In-Ga-Zn oxide (amorphous, 3:2:1 metal atomic ratio), Ga atom (neighbours O at 1.80, 1.83, 1.84 and 1.99 Å; nearest metal In at 2.89 Å; 2.34 Å from the defect) at an O vacancy (charge +2; the missing O was bonded to 2 In and 1 Ga; nearest metals Ga at 2.3 Å, In at 2.5 Å, In at 2.6 Å, Zn at 2.9 Å and In at 3.1 Å) by LAK ΔSCF on r2SCAN geometries (remark: not checked against measurements; a learned potential made the glass; without the cell's charged background, about 0.2 eV higher per unit of positive charge) => XPS chemical shift ΔEb of the Ga 2p level relative to its mean in the defect-free film 0.07 eV
amorphous Ga-Zn oxide (Ga:Zn = 2:1), Ga atom (with a share of the trapped electrons; neighbours O at 1.89, 1.90 and 2.06 Å; nearest metal Ga at 2.43 Å; 1.8 Å from the defect) at an O vacancy (charge 0; the missing O was bonded to 3 Ga; nearest metals Ga at 1.3 Å, Ga at 1.8 Å, Ga at 2.9 Å, Zn at 3.4 Å and Ga at 3.5 Å) by r2SCAN ΔSCF (remark: not checked against measurements; a learned potential made the glass; includes a lasting rearrangement of the glass) => XPS chemical shift ΔEb of the Ga 2p level relative to its mean in the defect-free film -0.46 eV